As2Ga4PSb in No. 160 by PBEsol => VRH shear modulus G 38.31 GPa, modulus of elasticity (Hill average) 96.22 GPa, single-crystal elastic constant C11 120.8 GPa, single-crystal elastic constant C12 42.49 GPa, single-crystal elastic constant C13 32.37 GPa, single-crystal elastic constant C33 135.3 GPa